Simulation summary

bixbyite In2O3 [Ia-3], Mn on In's site, charge +1, spin 3/2, on the In site with 6 O at a mean 2.18 Å, about S6 symmetry / HSE06 / spin population summed over all In atoms 0.04 electrons / spin population summed over all Mn atoms 3.14 electrons / spin population summed over all O atoms -0.18 electrons